{"formula": "(CH3)3CNH2 on Cp-precovered Rh(111) (1.9 Cp/nm²)", "case": "periodic surface cell of 1.57 square nanometres", "xc": "rev-vdW-DF2", "q_ads (Bader) [e]": 0.13, "adsorption-induced work function change [eV]": -0.44, "highest-frequency harmonic mode of the adsorbate [cm^-1]": 3324}
{"formula": "amorphous Ta2O5 with 4.7 OH groups/nm²", "case": "surface O atom (bonded to H and Ta, and to Ti of the adsorbate; 2.1 Å below the adsorbate-free surface's top heavy atom) beside the adsorbed product of the step O-H* + O-Ti(NMe2)3* → (O)2Ti(NMe2)2* + HNMe2 (earlier: Ti(NMe2)4 binds at O-H and loses NMe2 as HNMe2), θ = 0.79 nm⁻²", "xc": "r2SCAN+rVV10", "remark": "one small patch, and a learned potential made the glass; the surface is metastable, as it has a lower form; the product may have lower forms", "O-H bond distance [Å]": 0.96, "O-Ta bond distance [Å]": 2.13, "d(O–Ti_ads) [Å]": 2.00}
{"formula": "HfSiO4", "sg": "I41/amd", "case": "interstitial Zr, in the lowest form on its migration path", "xc": "DFT-HSE06", "remark": "a rival form or path lies close; not checked against measurements", "lowest principal value of the elastic dipole tensor for q = +4, EF = E_VBM (positive = expansive) [eV]": 17.8, "second-largest principal value of the elastic dipole tensor Pij at q = +4 with the Fermi level at the valence band edge (positive sign for expansion) [eV]": 28.5, "maximum eigenvalue of the elastic dipole tensor Pij for q = +4 and EF = E_VBM (positive = expansive) [eV]": 39.6}
{"formula": "amorphous indium-zinc oxide (5:1 In:Zn)", "case": "O atom (bonded to 4 In; 2.52 Å from the defect) at an O vacancy holding one H (charge +1; as H on metal; the missing O was bonded to 3 In; nearest metals In at 1.9 Å, In at 2.0 Å, In at 2.1 Å, Zn at 3.5 Å and In at 3.5 Å)", "xc": "DFT-r2SCAN", "remark": "not checked against measurements; a learned potential made the glass; without the cell's charged background, about 0.2 eV higher per unit of positive charge; with the core hole its sign may differ", "O 1s BE shift (initial state only) vs. mean O BE of the defect-free film [eV]": 0.31, "initial-state contribution to the O 1s binding energy shift, referenced to the same atom with no defect present [eV]": 0.39}
{"formula": "cubic Cu3Pd", "sg": "Pm-3m", "case": "(111) cleavage, L1₂ structure, mixed Cu and Pd termination on both sides, cut across a 2.12 Å interlayer gap", "xc": "r2SCAN+rVV10 on r2SCAN geometries", "remark": "not checked against measurements", "relaxed work of separation W_sep in the 1×1 surface cell (both surfaces combined) [J/m2]": 3.62, "rigid W_sep (both faces together, unrelaxed) [J/m2]": 3.66, "maximum traction under rigid separation (estimated at the r2SCAN peak-traction opening) [GPa]": 23.9}
{"formula": "rhombohedral lanthanum aluminium oxide", "sg": "R-3c", "case": "Ta atom occupying an Al lattice site", "xc": "DFT-r2SCAN", "r_min(Ta–O), charge state q = +2 [Å]": 1.96, "tantalum displacement from the lattice site in the +2 charge state [Å]": 0.00}
{"formula": "C-type yttrium sesquioxide", "case": "N-Si pair (N_O–Si_Y), charge +3, spin 1/2, on the Y site with 6 O at a mean 2.28 Å, about C1 symmetry, nucleus: Si with 3 O at 1.64 to 1.66 Å and 1 N at 1.81 Å, part of the defect, 1.81 Å from the atom with the most spin", "xc": "DFT-HSE06", "remark": "the isotropic part lacks core polarization", "isotropic hyperfine constant a(²⁹Si) [MHz]": 27.2, "b(²⁹Si) (A∥ = a + 2b) [MHz]": 0.41}
{"formula": "monoclinic hafnium(IV) oxide", "sg": "P21/c", "case": "Al-vacancy pair (Al_Hf–Va_O), on O bonded to 4 Hf at 2.20 Å on average, magnetization 1 μB per cell at charge 0 and 0 μB per cell at charge -1, not the lowest-energy form at charge 0", "xc": "DD-r2SCAN", "remark": "such values missed their lab check", "E(q = 0, Req of q = -1) − E(q = 0, Req of q = 0) [eV]": 1.03, "S (q = 0, from the q = -1 geometry)": 30, "effective mode energy in charge state 0, one-dimensional 0/-1 configuration coordinate [meV]": 28, "E(q = -1, Req of q = 0) − E(q = -1, Req of q = -1) [eV]": 1.02, "S (q = -1, from the q = 0 geometry)": 29, "effective mode energy in charge state -1, one-dimensional 0/-1 configuration coordinate [meV]": 29}
{"formula": "Ca and Ti co-doped wurtzite Al0.67Sc0.33N (2.08% and 2.08% of cation sites, respectively)", "case": "cell relaxed to zero stress, single Al30Sc16TiCaN48 SQS, all units switched together via the layered hexagonal phase", "xc": "r2SCAN+rVV10", "volume per cation at the transition state [Å³]": 22.35, "lattice parameter ratio c/a of the transition-state structure": 1.298, "theoretical band gap (at the transition state) [eV]": 1.99}
{"formula": "4H-carborundum", "sg": "P63mc", "case": "S-C pair (S_C–C_i), 4H polytype, charge +1, spin 1/2, on the hexagonal site of C, about C1 symmetry, nucleus: C with 1 C at 1.42 Å and 2 Si at 1.73 to 1.97 Å, part of the defect and with the most spin", "xc": "DD-PBE0 on HSE06 geometries", "isotropic ¹³C hyperfine coupling constant [MHz]": 33.6, "anisotropic ¹³C HFC A_aniso (A∥ = A_iso + 2A_aniso) [MHz]": 46.5, "net spin within the atom's Voronoi cell [electrons]": 0.506}
{"formula": "reaction AlH3(N(CH3)3)* → AlH2(N(CH3)3)* + H* on Al-terminated Al3Ti(110) precovered with 15.0 F per nm²", "case": "periodic surface cell of 1.4 square nanometres", "xc": "optB88-vdW//rev-vdW-DF2", "remark": "the same calculation in rev-vdW-DF2 missed its lab check on clean surfaces' barriers; the surface itself rearranges; the layer rearranges into a lower form than its reference; an adsorbed state may be short-lived; it may split as it lands; the layer has a lower arrangement that the search missed; the barrier may be far too high, as the path may not begin at the reactant's lowest pose; counts from the reactant's rearranged layer; the top may be too high, as its layer is in a higher form than the reactant's; may include a further rebuilding of the surface", "ETS − EIS, with the adsorbed reactant as initial state [eV]": 1.01}
{"formula": "the reaction AlH(CH3)2* → Al(CH3)2* + H* on Al/Sc-terminated Al3Sc(111) precovered with 10.3 Sc per nm²", "case": "1.16 nm² cell", "xc": "harmonic transition-state theory on rev-vdW-DF2", "remark": "this method missed its lab check on clean surfaces' barriers; the program warned about an electronic state", "log10 of the reverse rate coefficient in s⁻¹ per surface site at 300 °C, for unit coverages of the reacting species": 8.3}
{"formula": "hydroxylated wurtzite ZnO(10-10), with 3.0 terminal OH, 3.0 bridging OH and 3.0 H2O per nm²", "case": "reaction O-H* + MoO2Cl2 → O-MoO2Cl* + HCl (first ligand exchange), 1.34 nm² cell", "xc": "RPBE//r2SCAN+rVV10", "remark": "not checked against measurements; includes a rearrangement of the surface; other bonds change too", "ΔE_ads of the pre-reaction complex (negative when bound) [eV]": 0.05}
{"formula": "cubic ScAl", "sg": "Pm-3m", "case": "Zr diffusion by exchange with a vacancy, Sc-site substitutional–vacancy pair, vacancy also on the Sc site", "xc": "DFT-r2SCAN", "remark": "not checked against measurements; the whole cell distorts, so it may depend on the cell's size; activation energies built on it missed their lab check", "Em (3D) [eV]": 1.58, "E_saddle,max (solute hops) − E_min (solute–vacancy pair) [eV]": 1.58}
{"formula": "gas-phase dissociative electron attachment e⁻ + SbH2(OSiMe3) → SbH(OSiMe3)⁻ + H", "xc": "PBE0-D3(BJ)//ωB97X-D3(BJ)", "remark": "not checked against measurements", "0 K thermochemical limit for the reaction [eV]": 1.33}
{"formula": "O vacancy in the interfacial region between Al2O3 and the Ga-terminated GaAs(001) substrate", "case": "1.3 Å into the amorphous Al2O3 from interface 2, the lower cation-terminated (001) face of GaAs against Al2O3, at a site bonded to 2 Al + 1 Ga", "xc": "HISS", "remark": "one site in one model; not converged with the cell's size; a lower structure may be missing; the same calculation in HSE06 missed its lab check", "effective U for charge state +1 [eV]": 0.19}
{"formula": "2H-tungsten(IV) sulfide", "sg": "P63/mmc", "case": "Cl-H pair (Cl_S–H_i), 2H polytype, at the measured lattice, charge 0, Cs symmetry, atom: the defect's H, with 1 W and 1 Cl as neighbours", "xc": "DFT-r2SCAN", "angle at the hydrogen atom between its bonds to W and Cl [degrees]": 158}
{"formula": "Ca at the coincidence interface of Cu(111) with bcc Ta(110)", "case": "one solute atom per 0.78 nm², matched at 14:10 surface cells, rotated by 10.2°, Ta strained by 3.1% and -2.7%", "xc": "DFT-r2SCAN", "remark": "this method missed its lab check; an idealized interface, with no sites tried inside the Ta; the conductor would break within itself first", "Rice-Wang embrittlement energy per solute atom, signed negative for embrittlers and positive for cohesion enhancers, solute ending up on the Ta fracture surface [eV]": -2.00, "ΔW_sep (solute on the Ta fracture surface) [J/m2]": -0.41}
{"formula": "monoclinic indium gallium zinc oxide (InGaZnO4)", "sg": "P2/m", "case": "N-N pair (N_O–N_O), Ga and Zn ordered in rows, charge +2, spin 1, on the O site with 2 Ga and 2 Zn at a mean 1.99 Å and the O site with 3 In and 1 Zn at a mean 2.12 Å, about C1 symmetry, nucleus: Ga with 4 O at 1.87 to 2.13 Å and 1 N at 2.00 Å, 2.81 Å from the atom with the most spin", "xc": "DFT-HSE06", "remark": "the ground state is unsure; the isotropic part lacks core polarization", "⁶⁹Ga principal hyperfine coupling constant (smallest in magnitude) [MHz]": 189, "gallium-69 hyperfine parameter along the principal axis of second-strongest coupling [MHz]": 191, "largest-magnitude principal value of the ⁶⁹Ga hyperfine tensor [MHz]": 226}
{"formula": "step Ir(acac)(CO)2* → Ir(CO)2* + acac* on an Ir(111) slab carrying 3.7 preadsorbed NH per nm²", "case": "1.61 nm² cell, acac: acetylacetonate", "xc": "harmonic transition-state theory on RPBE//rev-vdW-DF2", "remark": "the layer has a lower arrangement that the search missed; the barrier may be far too high, as the path may not begin at the reactant's lowest pose; the layer rearranges into a higher form than its reference, and a lower one may exist; the search may have missed a lower arrangement of the layer; DFT didn't follow the whole path; may be too fast, as any rise to the separated fragments isn't counted", "log10(kf/s⁻¹) at 200 °C": -4.8, "log10(kf/s⁻¹) at 300 °C": -1.6, "log10(kf/s⁻¹) at 400 °C": 0.6, "log10 of the reactive sticking probability at 300 °C, assuming no blocking by the layer": -17.4}
{"formula": "bare a-Al2O3 surface", "case": "C atom (bonded to 3 H and O) of intact adsorbed MeOH, θ = 0.90 nm⁻²", "xc": "r2SCAN ΔSCF on r2SCAN+rVV10 geometries", "remark": "not checked against measurements; one small patch, and a learned potential made the glass; at best metastable, as a reacted form is lower", "C 1s binding energy shift relative to C bonded to 3 H and O in gas-phase methanol [eV]": 1.10, "initial-state part of the C 1s shift (relative to C bonded to 3 H and O in gaseous MeOH) [eV]": 2.22, "final-state (screening) part of the C 1s shift (relative to C bonded to 3 H and O in gaseous MeOH) [eV]": -1.12}
{"formula": "the gas-phase ligand exchange Al(CH3)2Cl + SiCl(CH3)3 → Al(CH3)Cl2 + Si(CH3)4", "xc": "transition-state theory with Eckart tunneling on ωB97M-V//ωB97X-D3(BJ)", "remark": "not checked against measurements", "high-pressure-limit log₁₀(reaction efficiency per collision) at 100 °C": -18.1, "high-pressure-limit log₁₀(reaction efficiency per collision) at 200 °C": -15.6, "high-pressure-limit log₁₀(reaction efficiency per collision) at 300 °C": -14.0, "high-pressure-limit log₁₀(reaction efficiency per collision) at 400 °C": -12.8}
{"formula": "wurtzite aluminium nitride", "sg": "P63mc", "case": "C-Zr pair (C_N–Zr_Al), ground-state configuration in each charge state", "xc": "DFT-HSE06", "remark": "not checked against measurements", "minimum principal component of the elastic dipole tensor for q = 0 (positive = expansive) [eV]": 9.2, "median of the three elastic dipole tensor eigenvalues for the defect with charge 0 (positive when the crystal tends to expand) [eV]": 19.0, "largest principal value of the elastic dipole tensor in charge state 0 (positive for lattice expansion) [eV]": 19.0}
{"formula": "α-cristobalite SiO2(101) surface with 4.9 single silanol groups per nm²", "case": "Si atom (in C4H12NO3Si; bonded to O, N and C, and to O of the surface) of the adsorbed product of the step O-SiMe2(NMe2)* + O3 → O-SiMe(NMe2)(OOOMe)* (earlier: SiMe2(NMe2)2 binds at O-H and loses NMe2 as HNMe2), θ = 0.61 nm⁻²", "xc": "r2SCAN+rVV10", "remark": "the product may have lower forms", "Si-O bond distance [Å]": 1.66, "Si-N bond distance [Å]": 1.74, "Si-C bond distance [Å]": 1.84, "Si–O bond length to the surface [Å]": 1.63, "perpendicular height above the outermost heavy atom of the adsorbate-free substrate [Å]": 1.5}
{"formula": "Mg_Ga-H complex near the a-HfO2/a-InGaZnO4 interface", "case": "z = 3.1 Å into amorphous InGaZnO4, with z = 0 at interface 1", "xc": "TASK", "remark": "one site in one model; one charge is only metastable; the glass itself may hold the carrier; the same calculation in HSE06 missed its lab check", "ε(+1/0) − E_VBM, a-InGaZnO4 [eV]": -0.63}
{"formula": "MgZnO2:Al (space group Pmc2₁) with Al substituting 6.25% of Zn, [Al_Zn] = 1.3×10²¹ cm⁻³", "case": "chemically ordered alloy, periodic neutral impurities, r2SCAN lattice of the undoped host, spin-orbit coupling neglected", "xc": "HSE06 on r2SCAN geometries", "remark": "this method missed its lab check", "theoretical electron-induced band gap change in the pristine host (jellium model, equal carrier density) [eV]": -0.164, "increase in the absorption threshold energy on adding the same number of electrons to the undoped host in jellium [eV]": 0.994, "electron effective mass from the plasma frequency (undoped host in jellium, same n) [m₀]": 0.473, "unscreened plasma energy Ep of the undoped host with an equal conduction-electron density on a uniform positive background [eV]": 1.96}
{"formula": "the Σ37 (610)[001] symmetric tilt grain boundary in fcc Au", "xc": "LAK + Landauer transport", "remark": "the same calculation in r2SCAN missed its lab check; a lower structure may exist", "areal resistance [fΩ m²]": 0.169, "mean electron reflectance [%]": 12.9, "Landauer conductance per unit area [×10¹⁵ S/m²]": 0.7638}
{"formula": "[Mn(H2O)6]³⁺(aq) + H3SiO4⁻(aq) ⇌ [Mn(H3SiO4)(H2O)5]²⁺(aq) + H2O", "case": "ligand, in any protonation state: silicate", "xc": "ωB97M-V/SMD//B3LYP-D4 with no outer waters", "remark": "this method missed its lab check; the method's mean absolute error on like measurements is 9.3 log units", "lg K for complex formation at 25 °C": 26.6, "standard reaction Gibbs energy at 25 °C [kJ/mol]": -151.6}
{"formula": "the reaction Mo(PF2)(PF3)3* → Mo(PF2)(PF3)2* + PF3* on Mo(110)", "xc": "rev-vdW-DF2", "remark": "this method missed its lab check; no saddle, as the path falls straight to the products", "Ea along the proposed path (from the adsorbed reactant) [eV]": 0.23}
{"formula": "polar orthorhombic (Pca2_1) HfO2, Sr on 3.12% of cation sites, compensating O vacancies on 1.56% of O sites, uncompensated O vacancies on 3.12% of O sites", "case": "fully relaxed Hf31SrO61 supercell, one special quasi-random structure", "xc": "HSE06 on r2SCAN+rVV10 geometries", "remark": "not checked against measurements", "theoretical band gap (counting any defect levels) [eV]": 2.39}
{"formula": "Ge(100)-(2×1):H,SH in which every dimer carries one SH and one H and every SH sits on the same side of the row", "case": "etch step (*Ge)2(*GeH)Ge(SH) + HF(g) + H2O(g) → (*Ge)(*GeH)GeF(SH) + *GeH + H2O(g) (HF breaking the Ge-Ge back bond, with H2O as the proton's relay), site Ge, bonds at the start: S 2.26 Å, Ge 2.45 Å, Ge 2.46 Å, Ge 2.50 Å, 1.28 nm² cell", "xc": "RPBE//r2SCAN+rVV10", "remark": "not checked against measurements", "E_ads of both molecules together before reaction (negative if bound) [eV]": -0.42, "reaction energy from the separated reactants to the separated products [eV]": 0.83, "overall reaction energy at the most favorable site found, separated reactants to separated products [eV]": 0.66, "energy of reaction from the isolated reactants to the adsorbed products, without desorption [eV]": 0.84}
{"formula": "SiH2Cl2* dissociating to SiHCl2* + H* on Ni/Si-terminated NiSi(111) at 0.6 iPr-dad/nm²", "case": "1.54 nm² cell, iPr-dad: 1,4-diisopropyl-1,4-diazabutadiene", "xc": "harmonic transition-state theory on rev-vdW-DF2", "remark": "this method missed its lab check on clean surfaces' barriers", "log10(kf/s⁻¹) at 200 °C": 8.4, "log10(kf/s⁻¹) at 300 °C": 8.9, "log10(kf/s⁻¹) at 400 °C": 9.3, "log10 of the reverse rate coefficient in s⁻¹ per surface site at 300 °C, for unit coverages of the reacting species": -2.3, "log10 of the reactive sticking probability at 300 °C, assuming no blocking by the layer": -2.9}